MnHgC4N4S4 in I-4 | r²SCAN | largest spin moment on one atom 4.125 μB
Ta2MnFe (110) surface in Fm-3m, 6.4 Å film | PBEsol+DMFT | largest lasting moment of a d shell in the paramagnet 1.415 μB | largest instantaneous moment of a d shell 2.402 μB | mass enhancement of the quasiparticles 1.993
Au2Ag8In (001) surface in C2/m, 12.5 Å film | HSE06 (remark: doubtful: it includes the strain energy of another functional's geometry) | surface energy 1.01 J/m2
Ga6Al2NP7 in Pm, neutral H interstitial, 32-atom cell, from the pure elements | r²SCAN | formation energy 0.13 eV
TiV3O6 in R3 | OFR2 (remark: doubtful: it includes the strain energy of another functional's geometry) | formation energy -2.62 eV/atom
Y2LuAlO6 in R-3, neutral hydrogen at an interstitial site (H_i), 30-atom cell | TASK | net spin moment of the cell 1 μB | largest spin moment on one atom 0.402 μB
Pt2Ni2Cu3Ru in I4mm | MACE-MPA-0 (machine-learned potential) | volume 13.0 Å³/atom
Cu2CoIrS4 in Pm | r²SCAN | volume 17.2 Å³/atom